Computed values

crystal & space group & functional & volume [Å³/atom] \\
\hline
PtRuMoTa & Pmmm & SevenNet-0 (machine-learned potential) & 16 \\
ordered Hf₁.₅Zr₀.₅Se₃ & R3̄ & GGA-PBEsol & 22 \\